DFT results

1. LaIrO4 (P21/c): r²SCAN density ρ 8.24 g/cc, ΔE vs. competing phases 37 meV atom⁻¹, cohesive energy 5.79 eV/atom, DOS at EF 0.25 per eV per atom
2. δ′-NbN (P63/mmc), interstitial He: r²SCAN binding energy of an extra helium atom to the host lattice -5.16 eV, relaxation volume Ω_rel of an interstitial helium atom 5.4 Å³, total magnetic moment of the cell with one extra He atom relative to the pristine cell 0.00 Bohr magnetons
3. Zr3Cu3O (Fd-3m): r2SCAN+rVV10 shear modulus 70 GPa, Young's modulus (Y) 184 GPa
4. Ca2Sr2P2O (I4/mmm): HSE06 theoretical Eg (direct) 1.86 eV, theoretical band gap with SOC 1.83 eV
5. GaMg2PN4 (I-4): a search for surface states (r2SCAN) theoretical extent of unoccupied surface states into the band gap 0.94 eV, theoretical in-gap extent of occupied surface states above the bulk VBM 1.09 eV, theoretical energy range of the band gap covered by surface states 2.03 eV
6. AgBO2 (Cc): mBJ theoretical Eg (mBJ) 2.74 eV
7. WIn15Se16S8 (Cm): r2SCAN+rVV10 V/N 32.3 A^3/atom
8. SrBa2TeO6 (R-3): DD-r2SCANH with spin-orbit coupling Eg^dir − Eg (DD-r2SCANH) 0.12 eV
9. Tl4V2O7 (P-3m1): r²SCAN net magnetization 0.00 μB/atom
10. FeRh3Al4 (P4/mmm): r²SCAN (remark: the magnetic order is undecided) maximum atomic magnetic moment μ_max 1.98 Bohr magnetons, μ_0M_s 0.06 T, abs(P(EF)) 2 %, lowest energy among non-FM spin configurations, referenced to FM -7 meV per magnetic atom
11. Li2PbGeS4 (I-42m): r2SCAN+rVV10 net magnetization 0.00 μB/atom
12. SnNbO4 (Cm), interstitial Al: the study of a defect (r2SCAN, against HSE06's band edges, with one trapped carrier's self-interaction removed) E_f(defect) at EF = (EV + EC)/2 for the most favorable chemical potentials 0.81 eV, ΔEf of the interstitial (EF at mid-gap, μ of the pure element) -3.29 eV
13. Ca5Ge3O11 (P-1), (01-1) surface: HSE06, as a correction to r2SCAN EA (HSE06) 1.41 eV, ionization energy I from DFT-HSE06 6.60 eV
14. Dy-Mg-In compound DyMgIn (P-62m): r²SCAN (remark: 4f moments left out) net magnetization 0.00 μB/atom
15. HfW2O8 (P2/c): HSE06 theoretical Eg (direct) 5.00 eV, theoretical band gap with SOC 4.84 eV, density ρ 8.05 g/cc, ΔE vs. competing phases 60 meV atom⁻¹
16. HfFeSi2 (hafnium iron silicide) (Immm): r²SCAN V/N 14.0 A^3/atom